Calculated properties

| Crystal | Case | Theory | Remark | Result |
|---|---|---|---|---|
| splitting of CH3C(CH)CH* into co-products CH3CCH* and CH* on the (321) face of molybdenum | - | RPBE//rev-vdW-DF2 | not checked against measurements | reaction energy (each species adsorbed separately) -0.39 eV |
| a-SiO2 slab with 4.1 surface OH per nm² | reaction [C2H3O2]* + WCl5 → Cl* + [C2H3O2]WCl4 at a full inhibitor layer of acetic acid (bound by AcOH + OH* → C2H3O2* + H2O; 3.4 per nm²), 1.45 nm² cell | r²SCAN+rVV10 | not checked against measurements; one patch of a glass that a learned potential made; the slab has a lower form | reaction energy (from the separated reactants to the adsorbed products) -1.05 eV; reaction energy (from the separated reactants to the separated products) -0.23 eV |
| Ge(100)-(2×1), with one Cl on each dimer atom | etch step (*Ge)2(*GeCl)GeCl + H(g) → (*Ge)2GeHCl + *GeCl• (H• breaking the Ge-Ge dimer bond), 1.28 nm² cell | HSE06-D3(BJ)//r²SCAN+rVV10 | not checked against measurements | reaction energy (from the separated reactants to the product) -1.36 eV |
| elementary step cyclo[C(O)CH2CH2CHCHCH2CH2CH]* → cyclo[C(O)CH2CHCHCHCH2CH2CH]* + H* on the Cu(111) surface | - | optB88-vdW//rev-vdW-DF2 | not checked against measurements | reaction energy (each species adsorbed separately) 0.47 eV |
| CH3CH(CH3)NC(CH3)N(ads) → CH3CH(CH2)NC(CH3)N(ads) + H(ads) on CoAl(110) with mixed Al/Co termination | - | rev-vdW-DF2 | not checked against measurements | reaction energy (each species adsorbed separately) -0.48 eV |
| OH-covered Cu2O(100) (5.6 bridging OH per nm²), a model for native Cu oxide | reaction O-H* + HfCl4 → O-HfCl3* + HCl at a full inhibitor layer of butylphosphonic acid (bound by BuPO3H2 + OH* → PC4H10O3* + H2O; 5.6 per nm²), less one molecule per cell,, 1.43 nm² cell | optB88-vdW//r²SCAN+rVV10 | not checked against measurements; the reference layer relaxed to a lower form | reaction energy (from the separated reactants to the separated products) 0.18 eV |
| amorphous HfO2 with 6.7 OH per nm² | reaction O-[C6H11]* + Ru(EtCp)2 → O-Ru(EtCp)* + [C6H11]EtCp (Ru(EtCp)2 = bis(ethylcyclopentadienyl)ruthenium) at a full inhibitor layer of 3-hexyne (bound by hexyne + H* → C6H11*; 2.5 per nm²), 1.19 nm² cell | ωB97M-V//r²SCAN+rVV10 | not checked against measurements; one patch of a glass that a learned potential made | reaction energy (from the separated reactants to the adsorbed products) 1.53 eV |
| CHC(ads) → C2(ads) + H(ads) on Si-terminated tetragonal MoSi2(112) | - | rev-vdW-DF2 | not checked against measurements | reaction energy (each species adsorbed separately) 1.06 eV |